underdense amorphous InGaZnO₄ of density 5.53 g/cm³, Ga atom (with a share of the trapped electrons; neighbours O at 1.80 and 1.89 Å; nearest metal Ga at 2.46 Å; 3.21 Å from the defect) at interstitial H (charge -1; as a hydroxyl; nearest metals Zn at 2.4 Å, Ga at 2.5 Å, In at 2.5 Å, In at 2.8 Å and Ga at 3.2 Å) | LAK ΔSCF on r2SCAN geometries (remark: not checked against measurements; a learned potential made the glass; metals trap two of the electrons, and in HSE06 such forms are almost never as stable as charge +1; includes a lasting rearrangement of the glass; without the cell's charged background, about 0.2 eV higher per unit of positive charge) | core-level Ga 2p binding-energy shift (relative to its element's mean in the defect-free film) 0.01 eV